DFT results

amorphous HfO₂ with 6.7 OH groups/nm², surface O atom (bonded to 2 Hf, and to Ta of the adsorbate; 1.0 Å below the adsorbate-free surface's top heavy atom) beside the adsorbed product of the step O-H* + Ta(NtBu)(NEt2)3 → O-Ta(NtBu)(NEt2)2* + HNEt2, adsorption density 0.84 nm⁻²
functional: HSE06 ΔSCF on r2SCAN+rVV10 geometries
remark: its lab check passed, but had no case like this; one small patch, and a learned potential made the glass; the product may have lower forms
core-level O 1s binding energy (from the vacuum level of the adsorbate-free surface, calibrated to one measured line): 534.61 eV
core-level O 1s binding-energy shift (relative to the substrate's own line): 0.26 eV

OH-terminated α-cristobalite SiO₂(101) bearing 4.9 single Si–OH groups per square nanometer, surface O atom (bonded to Si, and to W of the adsorbate; 0.3 Å below the adsorbate-free surface's top heavy atom) beside the adsorbed product of the step O-WCl4* + H2S → O-WCl3(SH)* + HCl (earlier: WCl5 binds at O-H and loses Cl as HCl), adsorption density 0.61 nm⁻²
functional: PBEsol ΔSCF on r2SCAN+rVV10 geometries
remark: its lab check passed, but had no case like this; the product may have lower forms
core-level O 1s binding energy (from the vacuum level of the adsorbate-free surface, calibrated to one measured line): 538.38 eV
core-level O 1s binding-energy shift (relative to the substrate's own line): 0.44 eV